Computed values

Calculations on yttrium oxybromide (#129) with PBE yield a theoretical density of 4.39 g/cc, a formation energy ΔEcp relative to the most competing phases of -63 meV per atom and an E_coh of 5.83 eV per atom. Calculations on GdRuPb (#189) with r2SCAN yield a theoretical density of 11.62 g/cc, a formation energy ΔEcp relative to the most competing phases of 125 meV per atom, an E_coh of 4.68 eV per atom and a DOS at the Fermi level of 0.71 per eV per atom. With r2SCAN+U, we obtain for ZnFe5O8 (F-43m) a theoretical density of 5.16 g/cc and a formation energy ΔEcp relative to the most competing phases of 8 meV per atom. Calculations on KCr2SbO6 (#63) with r2SCAN yield a theoretical density of 3.96 g/cc, a formation energy ΔEcp relative to the most competing phases of 18 meV per atom and an E_coh of 4.83 eV per atom. Calculations on NaAsSeS (Cc) with rev-vdW-DF2 yield a theoretical density of 3.57 g/cc and a formation energy ΔEcp relative to the most competing phases of -17 meV per atom. With r2SCAN+rVV10, we obtain for Zn(OH)2·H2O (#43) a theoretical density of 2.78 g/cc, a formation energy ΔEcp relative to the most competing phases of 12 meV per atom and an E_coh of 3.65 eV per atom. Calculations on NaFe2O4 (#2) with r2SCAN yield a theoretical density of 3.99 g/cc, a formation energy ΔEcp relative to the most competing phases of 71 meV per atom and an E_coh of 4.69 eV per atom. Calculations on CeOs5B4 (#10) with r2SCAN yield a theoretical density of 15.25 g/cc, a formation energy ΔEcp relative to the most competing phases of 149 meV per atom, an E_coh of 7.21 eV per atom and a DOS at the Fermi level of 0.41 per eV per atom. With r2SCAN+rVV10, we obtain for BeAl2SiAs4 (#121) a theoretical density of 3.90 g/cc, a formation energy ΔEcp relative to the most competing phases of 28 meV per atom and an E_coh of 3.98 eV per atom. With r2SCAN, we obtain for Na2ZnO2 (#14) a theoretical density of 3.68 g/cc and an E_coh of 3.40 eV per atom. With r2SCAN+U, we obtain for iron(II) phosphite (#2) a theoretical density of 3.09 g/cc and a formation energy ΔEcp relative to the most competing phases of 0 meV per atom. Calculations on LuAl3SbSe5 (P-31m) with r2SCAN+rVV10 yield a theoretical density of 4.80 g/cc, a formation energy ΔEcp relative to the most competing phases of 84 meV per atom and an E_coh of 4.26 eV per atom.